{"formula": "Pd2Y3Zn", "sg": "P4/mmm", "xc": "r²SCAN+SOC", "heat of formation [eV/atom]": -0.74}
{"formula": "AsGaIn3P3", "sg": "Amm2", "xc": "PBEsol", "remark": "without LO-TO splitting", "maximum zone-center phonon frequency (no LO-TO splitting) [cm-1]": 331}
{"formula": "Bi2NaRbTe4", "sg": "C2", "xc": "SevenNet-0 (machine-learned potential)", "remark": "without LO-TO splitting", "maximum zone-center phonon frequency (no LO-TO splitting) [cm-1]": 118}
{"formula": "Sr8CoIrAu2", "sg": "I4/mmm", "xc": "BLYP", "heat of formation [eV/atom]": -0.36}
{"formula": "Heusler Au2InZr", "sg": "Fm-3m", "xc": "vdW-DF2", "remark": "without LO-TO splitting", "maximum zone-center phonon frequency (no LO-TO splitting) [cm-1]": 102}
{"formula": "MoNi2Pt", "sg": "I4/mmm", "xc": "LAK", "V/N [Å³/atom]": 13.4}
{"formula": "CdMgSSe", "sg": "Pmm2", "case": "-2.25% biaxial strain in the (001) plane", "xc": "PET-OMAD-S (machine-learned potential)", "E_strain [meV atom⁻¹]": 8.814, "average in-plane stress (σ_xx + σ_yy)/2 (tensile > 0) [GPa]": -3.191}
{"formula": "Mo5Ta", "sg": "Cmmm", "xc": "AM05", "N(E) within ~0.2 eV of E_F [states/eV per atom]": 0.502}